Computed values

monoclinic TiBrClI (P21/m) by rev-vdW-DF2 (remark: doubtful: the cell's symmetry or starting geometry may have kept it from a lower structure) -> density of states within about 0.4 eV of the Fermi energy 1.075 states/eV per atom, spin polarization near the Fermi level 18.84 %, largest local spin magnetic moment μ_spin 0.135 μB
hexagonal Zr3Ru2Sn3 (P-62m) by DFT (r2SCAN) -> density of states within about 0.4 eV of the Fermi energy 0.421 states/eV per atom
TiWN2 (P3m1), neutral Ti-on-W antisite (site 1 of 2), 32-atom cell by HSE03 -> density of states within about 0.4 eV of the Fermi energy 0.457 states/eV per atom
CoSn8 (P31m), neutral Sn vacancy (next to 1 Co and 8 Sn), 27-atom cell by DFT (r2SCAN) -> density of states within about 0.4 eV of the Fermi energy 0.536 states/eV per atom
cubic Cu4ZnSn (F-43m), Cd_Sn, site fraction 1/4 by DFT (PBEsol) -> density of states within about 0.4 eV of the Fermi energy 0.353 states/eV per atom
tetragonal Ni8AgCu3Sn4 (P4/mmm), Sb_Sn (next to 4 Ag, 2 Cu and 8 Ni), site fraction 1/8 by DFT (LDA) -> density of states within about 0.4 eV of the Fermi energy 0.573 states/eV per atom
W (tungsten), Ta_W, site fraction 1/32 by HLE17 -> density of states within about 0.4 eV of the Fermi energy 0.564 states/eV per atom
trigonal ordered Hf0.5Ti4.5Ge3 (P312), Al_Ge, site fraction 1/12 by hybrid DFT (HSE06) -> density of states within about 0.4 eV of the Fermi energy 0.436 states/eV per atom
orthorhombic Sc2IrPd3Si4 (C222) by MS-B86bl -> density of states within about 0.4 eV of the Fermi energy 0.409 states/eV per atom
IrGaO4 (I41md) by DFT (LDA) -> density of states within about 0.4 eV of the Fermi energy 0.379 states/eV per atom
rhombohedral Mg4PtSi2 (R-3m), Ag_Pt, site fraction 1/4 by DFT (r2SCAN) -> density of states within about 0.4 eV of the Fermi energy 0.309 states/eV per atom
tetragonal NiCu4 (I4/mmm), neutral V_Ni, 25 atoms/cell by DFT (PBEsol) -> density of states within about 0.4 eV of the Fermi energy 0.553 states/eV per atom, net μ_spin per cell 0.083 μB, largest local spin magnetic moment μ_spin 0.020 μB, spin polarization near the Fermi level -6.06 %
tetragonal Sr2PdAg (P4/mmm) by r2SCAN+SOC -> density of states within about 0.4 eV of the Fermi energy 0.467 states/eV per atom
Ba2AuIn4Ge3 (C222), Sb substituting for Ge (4-fold site), 1 in 9 by DFT (r2SCAN) -> density of states within about 0.4 eV of the Fermi energy 0.367 states/eV per atom
tetragonal BaTa4O6 (P4/mmm), K_Ba, site fraction 1/4 by hybrid DFT (HSE06) -> density of states within about 0.4 eV of the Fermi energy 0.135 states/eV per atom
Y6As2PS3 (P-1) by DFT (LDA) -> density of states within about 0.4 eV of the Fermi energy 0.324 states/eV per atom
tetragonal Ir3RhAl4 (I4/mmm), Pb_Al, site fraction 1/16 by SG4 -> density of states within about 0.4 eV of the Fermi energy 0.261 states/eV per atom
hexagonal TiMnGaC (P-6m2), neutral V_C, 32 atoms/cell by r2SCAN+rVV10 -> density of states within about 0.4 eV of the Fermi energy 0.583 states/eV per atom, spin polarization near the Fermi level -1.14 %, net μ_spin per cell 18.65 μB, largest local spin magnetic moment μ_spin 2.947 μB
tetragonal ordered Ta1.5Nb1.5In (I4mm) by DFT (LDA) -> density of states within about 0.4 eV of the Fermi energy 0.653 states/eV per atom
SrLa2Sn2 (P4/mbm), Pb substituting for Sn, 1 in 12 by DFT (r2SCAN) -> density of states within about 0.4 eV of the Fermi energy 0.658 states/eV per atom
Ca2Pt3ZnSi4 (P-4m2) by rev-vdW-DF2 -> density of states within about 0.4 eV of the Fermi energy 0.386 states/eV per atom
tetragonal ordered Ti2Ge0.5Si0.5 (P4/mcc) by hybrid DFT (HSE06) -> density of states within about 0.4 eV of the Fermi energy 0.362 states/eV per atom
hexagonal SrRh6Ge3Si (P-6m2), neutral Si_Rh (5-fold site), 33 atoms/cell by hybrid DFT (HSE06) -> density of states within about 0.4 eV of the Fermi energy 0.291 states/eV per atom
hexagonal UIrSn (P-62m), Fe_Ir (next to 6 Sn and 3 U), 16.7% Fe doping by DFT (PBEsol) -> density of states within about 0.4 eV of the Fermi energy 1.879 states/eV per atom, spin polarization near the Fermi level 74.44 %, net μ_spin per cell 11.53 μB, largest local spin magnetic moment μ_spin 1.778 μB